DFT results

crystal & symmetry & method & remark & energy of mixing from YFeNi4 and YFePt4 in the P-6m2 structure [meV/atom] \\
\hline
YFeNiPt3 & P-6m2 & DFT (r2SCAN) & doubtful: it includes the strain energy of another functional's geometry & -85.63 \\